| compound | system | method | remark | quadrupole coupling C_Q of ¹¹⁵In [MHz] |
|---|---|---|---|---|
| InGaZnO4 in the amorphous phase | In atom (bonded to 5 O; 2.62 Å from the defect) at an O vacancy holding two H (charge 0; as two H on metals; the missing O was bonded to 3 In and 1 Zn; nearest metals In at 1.8 Å, Zn at 2.0 Å, In at 2.2 Å, In at 2.6 Å and Ga at 3.5 Å) | LAK on r2SCAN geometries | such values missed their lab check, which had only other elements; a learned potential made the glass; includes a lasting rearrangement of the glass | -230 |